DFT results

Task: estimate the SOGGA result for HfTaNbN₃ (space group P3m1).
Answer: density of states N(E) averaged over approximately E_F ± 0.4 eV 0.273 states/eV per atom